Computed values

LDA predicts that polar orthorhombic (Pca21) HfO2 with Ca on 3.12% of the cation sites and Ta on 6.25% of the cation sites (stress-free, one quasi-random Hf29Ta2CaO64 cell, uniform polarization reversal through the tetragonal structure) (remark: the same calculation in r2SCAN+rVV10 missed its lab check; real films switch at far lower fields) has an E$_{c}$ (intrinsic, max. path slope, forward) of 17.2 MV/cm and an intrinsic coercive field from the maximum slope of the switching path, backward of 17.5 MV/cm. LAK on r²SCAN geometries predicts that a Ga atom (bonded to 5 O; 3.60 Å from the defect) at interstitial H (charge -1; as H on metal; nearest metals Ga at 1.6 Å, In at 2.0 Å, In at 3.3 Å, Ga at 3.4 Å and Ga at 3.5 Å) in amorphous indium-gallium oxide (1:5 In:Ga) (remark: such values missed their lab check; a learned potential made the glass; usually not the lowest form at this charge; the sign means little, as η is near 1) has a ⁷¹Ga NMR quadrupolar coupling parameter C_Q of -21.4 MHz. PBEsol gives randomly placed Cr atoms on Mo sites in Mo (Im-3m) (6.0 per 100 lattice sites, begun with parallel moments) a shortest Cr–Cr distance of 2.64 angstrom, a minimum interatomic distance r$_{min}$ for Cr-Mo pairs of 2.61 angstrom and a shortest Mo–Mo distance of 2.62 angstrom. optB88-vdW on rev-vdW-DF2 geometries predicts that an ordered monolayer of the sulfonic acid C8H18O3S (R-SO3H → RSO3* + ½ H2, R = octyl) on Ir(111) (clean surface) (coverage 4.49 molecules nm⁻², 2 per surface cell) (remark: this kind of calculation missed its lab check; such changes were mostly too negative; noisy by about 0.05 eV) has a work function difference (coated minus uncoated) of -1.92 eV. r²SCAN with a full core hole predicts that an O atom (neighbours Zn at 1.92 Å (which has 4 O), Ga at 1.94 Å (5 O), Zn at 1.96 Å (4 O), Zn at 2.09 Å (4 O)) in amorphous In-Ga-Zn-O (In:Ga:Zn = 1:3:6) (pristine structure from quench run 7, 1 eV line broadening, absolute energy scale set by the measured peak of ZnO) (remark: not checked against measurements; a learned potential made the glass) has an O K-edge absorption cross section at the 1st of 4 peaks of 0.91 Mb, a cross section at the 2nd of 4 maxima in the O K-edge NEXAFS of 0.68 Mb, an absolute height of the 3rd of 4 oxygen K-edge absorption peaks of 0.88 Mb and an O K-edge absorption cross section at the 4th of 4 peaks of 0.54 Mb. PBEsol gives the band of the C-C stretch of CH3 bonded to C (the lower in wavenumber of 2 such; one mode per cell) at the reacting site after the step AsH2C(CH3)3(g) → AsHC(CH3)3* + H* (at two bonded surface atoms (bare Al and bare As)) on clean AlAs(110) (1.4 nm² cell) (remark: not checked against measurements; the product may have lower forms) an integrated IR absorption intensity per cell, polarised along the surface normal of 1.1 km/mol. PBEsol on HSE06 geometries gives the $\mathrm{Zn_{Si}}$-$\mathrm{Ni_{i}}$ complex in diamond cubic silicon (charge -1, spin 1/2, about Cs symmetry, nucleus: Si with 1 Ni at 2.32 Å, 3 Si at 2.33 to 2.36 Å and 1 Zn at 2.52 Å, 2.32 Å from the atom with the most spin, mean of 2 alike) a spin-up minus spin-down electron count in the atom's Voronoi cell of 0.106 electrons. r²SCAN+rVV10 predicts that the etch step *In + *PH2 + HBr(g) → *In-Br + PH3(g) (HBr turning PH2 into PH3; once the site has reacted with 2 HBr) on bare InP(110) surface (1.47 nm² slab cell) (remark: the reference surface relaxed to a lower form) has a d(In–Br) of the new bond in the product of 2.49 angstrom. PBE0-D3(BJ) on r²SCAN+rVV10 geometries predicts that the reaction Si-O + HCl → Si-Cl + H-O of one molecule with one Si-O bond in non-crystalline SiOₓ of composition x = 1.5 (Si$_{44}$O$_{66}$ cell) (one typical 1.63 Å bond, attacked Si coordination: 3 O + 1 Si, leaving O coordination: 2 Si, angle at leaving O: 146°) (remark: the same calculation in r2SCAN+rVV10 missed its lab check on reaction energies; the glass is a bond-switching model; the attacked bond doesn't fully break) has an energy change on reaction, starting from the free gas and the gas-free glass (negative when favoured) of 1.13 eV. DD-PBE0 on HSE06 geometries predicts that the $\mathrm{Al_{Si}}$-$\mathrm{B_{Si}}$ complex in sinoite (disilicon dinitride oxide) (charge -1, spin 1/2, about C1 symmetry, nucleus: Si with 1 O at 1.62 Å and 3 N at 1.70 to 1.77 Å, 1.77 Å from the atom with the most spin) has a spin-up minus spin-down electron count in the atom's Voronoi cell of 0.004 electrons. G0W0@ωB97X-D3(BJ)//ωB97X-D3(BJ) gives gaseous NbH2 (name: niobium dihydride) (remark: not checked against measurements) a binding energy of occupied level 7, counted from the highest, with levels of like energy grouped of 39.1 eV. ωB97M-V//ωB97X-D3(BJ) gives the gas-phase dissociative ionization e⁻ + ScEt2(OH) → ScEt2 + OH⁺ + 2 e⁻ (remark: not checked against measurements) a thermodynamic threshold energy at 0 K of 18.66 eV. ωB97X-D3(BJ) predicts that the gas-phase ligand-exchange TS for MoBr$_{4}$ + BCl$_{3}$ → MoBr$_{3}$Cl + BBrCl$_{2}$ (step 2 of the 2-step triplet mechanism) has a molybdenum–bromine distance for the bond that the reaction cleaves of 2.73 angstrom, a Mayer bond order of the Mo–Br bond broken in the reaction of 0.46, a boron–chlorine distance for the bond that the reaction cleaves of 2.40 angstrom, a Mayer bond order of the B–Cl bond broken in the reaction of 0.34, a separation of the molybdenum and chlorine atoms between which the reaction forms a bond of 2.30 angstrom and a Mo-Cl Mayer bond order (bond formed by the reaction) of 0.91. CCSD(T)//PBE0-D3(BJ) predicts that the gas-phase reaction Cu(dmap) → Cu + dmap (dmap: 1-dimethylamino-2-propoxo) (remark: not checked against measurements; the program warned about an electronic state) has a bond dissociation enthalpy (BDE) at 298 K of 345.7 kJ/mol. PBEsol on rescaled r²SCAN geometries predicts that a freestanding 0.75 nm thick membrane with (101) surface orientation, made of ditungsten nitride (W$_{2}$N) (I4$_{1}$/amd, tetragonal) ([010] transport at 300 K, slab of 12 atomic layers with two tungsten-terminated surfaces, each cleaved 0.94 Å above the subsurface N/W layer) (remark: not checked against measurements; functionals differ widely on its moments) has a conductance per unit width in the ballistic limit (Fermi energy shifted by -0.2 eV) of 4.90 G₀/nm, a conductance per unit width in the ballistic limit (Fermi energy shifted by -0.1 eV) of 4.90 G₀/nm, a conductance per unit width in the ballistic limit (Fermi energy shifted by +0.1 eV) of 5.91 G₀/nm and a conductance per unit width in the ballistic limit (Fermi energy shifted by +0.2 eV) of 3.71 G₀/nm. HSE06 ΔSCF predicts that an O atom (bonded to 2 Al at 1.80 to 2.07 Å and 1 Zr at 2.07 Å; 3.0 Å from the defect's centre; 0.9 Å into the amorphous Al2O3 from the interface) at interstitial H (charge -1; 3.1 Å into the amorphous Al2O3 from the interface) in a stack of a-ZrO$_{2}$ on a-Al$_{2}$O$_{3}$ (remark: atoms' shifts narrowly missed their lab check; one small model of the interface; includes a wider rearrangement of the stack; includes this model's interface dipole) has an E$_{B}$ − ⟨E$_{B}$⟩ for O 1s (average taken inside the amorphous ZrO$_{2}$ without the defect) of 0.45 eV. HSE06 on r²SCAN geometries gives a Zn atom (bonded to 4 O; 3.99 Å from the defect) at interstitial H (charge -1; as H on metal; nearest metals Zn at 1.6 Å, Zn at 1.9 Å, In at 2.0 Å, Zn at 2.2 Å and In at 3.4 Å) in amorphous In-Ga-Zn-O (In:Ga:Zn = 5:1:6) (remark: such values missed their lab check; a learned potential made the glass; usually not the lowest form at this charge) a ⁶⁷Zn quadrupolar coupling constant C_Q of -21.5 MHz. rev-vdW-DF2 gives *CH$_{3}$CHCH → *CH$_{3}$CCH + *H on Ni$_{2}$Al$_{3}$(10-11) (Al-terminated) a r(C···H) of the scissile bond in the transition structure of 1.75 angstrom, a magnitude of the imaginary vibrational wavenumber at the saddle point, slab kept rigid of 688 cm-1, a net Bader charge of the adsorbate at the transition state of -2.33 e and an E$_{ZPE}$(TS) − E$_{ZPE}$(IS) of -0.13 eV. PBEsol predicts that Mn/W(110) (single adatom, 1.5% biaxial compression) (remark: not checked against measurements) has a hopping diffusion barrier E$_{hop}$ along the lowest-barrier direction of 0.417 eV. HSE06 gives interstitial H near the interface of HfO2/SiO2 on Si(110) (6.5 Å into the Si from interface 1, the upper (110) face of Si against SiO2, bonded to 2 Si at charge +1, bonded to 1 Si at charge -1) (remark: one site in one model; this method missed its lab check) a Fermi-contact term A$_{iso}$ for Si-29, atom of highest spin density, q = 0 of -110.5 MHz. RPBE on rescaled r²SCAN geometries gives one additional F atom incorporated in an amorphous Ti$_{42}$C$_{17}$N$_{41}$ matrix (single cell, lowest-energy site, Ti neighbors at 2.06, 2.10 and 2.20 Å, no ZPE) (remark: not checked against measurements; a site's energy may be too low, if the glass itself settled; a cell of the glass isn't fully settled; a most stable site has a host atom moved to another place, and a lower one may have been missed; a learned potential made the glass) a dissolution energy per atom from gaseous F$_{2}$ at the most stable site of -3.89 eV. r²SCAN+rVV10 on rescaled r²SCAN geometries predicts that the V_Al–B complex in platinum dialuminide (PtAl$_{2}$) (Fm-3m, cubic) (remark: not checked against measurements; the lowest interstitial has a host atom off its site, which may take a high barrier to reach; in the undisturbed crystal it would dissolve less, bind to vacancies much more strongly and perhaps move faster) has a log10 of the vacancy concentration per host atom required to trap 50% of the B at 100 °C of -14.5, a log10 of the vacancy concentration per host atom required to trap 50% of the B at 400 °C of -8.2 and a log10 of the vacancy concentration per host atom required to trap 50% of the B at 800 °C of -5.3. PBE0-D3(BJ)//ωB97X-D3(BJ) gives gaseous Fe(iPr-amd)2 (name: bis(N,N'-diisopropylacetamidinato)iron) a triplet energy relative to the quintet (without ZPE) of 0.62 eV. CCSD(T) with measured sublimation enthalpies predicts that the reaction 1/3 [CuCl]3(g) + 1/4 Si2H6(g) → Cu(s) + 1/2 SiCl2(g) + 3/4 H2(g) has a change in enthalpy on reaction, ΔH, at 298 K of 0.05 eV.